Calculated properties

tetragonal Hf<sub>4</sub>GeSi (100) surface (I422), 13.1 Å thick film / DFT-PBEsol / density of states within about 0.2 eV of the Fermi level 0.631 states/eV per atom
MgZrN<sub>2</sub>, (001) surface slab, ~11 Å slab cut parallel to {11-20} of the hexagonal parent structure, with Cu occupying the outermost Mg sites / DFT-r2SCAN / density of states within about 0.2 eV of the Fermi level 0.059 states/eV per atom
C54 titanium digermanide (010) surface (Fddd), 10.7 Å thick film / optB88-vdW / density of states within about 0.2 eV of the Fermi level 0.511 states/eV per atom
Hf2ZrCoCu2Al3 (Amm2), (010) surface, 5.6 Å film / DFT-HSE06 / density of states within about 0.2 eV of the Fermi level 0.459 states/eV per atom
orthorhombic TiPt<sub>2</sub> (Immm) / DFT-HSE06 / density of states within about 0.2 eV of the Fermi level 0.385 states/eV per atom / mean Fermi velocity 5.917 10⁵ m/s
tetragonal Sr<sub>2</sub>MgAu (110) surface (P4/mmm), 16.1 Å thick film / TASK / density of states within about 0.2 eV of the Fermi level 0.710 states/eV per atom
tetragonal TaMo<sub>2</sub>B<sub>2</sub> (100) surface (P4/mbm), 9.1 Å thick film / v2-sregTM / density of states within about 0.2 eV of the Fermi level 0.568 states/eV per atom
tetragonal FePd<sub>8</sub> (I4/mmm) / BEEF-vdW / density of states within about 0.2 eV of the Fermi level 0.985 states/eV per atom / spin polarisation near the Fermi level -33.94 % / largest spin moment on one atom 3.310 μB